Relaxed structures from a DFT study of a free-standing 0.52 nm thick (0001) film of Pt2Al3 (P-3m1); 5 atomic layers, both faces Al-terminated and cut 0.97 Å above the next Pt layer

They can include metastable forms, forms that only their symmetry keeps from distorting, and reference structures, such as a clean host or a free molecule. Many lattices were held, and may come from another functional.

A film (3 Al and 2 Pt atoms), relaxed in PBEsol:
5
Lattice="4.2083 0 0 2.1041 3.6445 0 0 0 18.7" pbc="T T F"
Al 2.104 1.215 7.67
Pt 4.208 2.43 8.422
Al 0 0 9.35
Pt 2.104 1.215 10.278
Al 4.208 2.43 11.03

A film (3 Al and 2 Pt atoms), relaxed in r2SCAN:
5
Lattice="4.2083 0 0 2.1041 3.6445 0 0 0 18.7" pbc="T T F"
Al 2.104 1.215 7.659
Pt 4.208 2.43 8.409
Al 0 0 9.35
Pt 2.104 1.215 10.291
Al 4.208 2.43 11.041
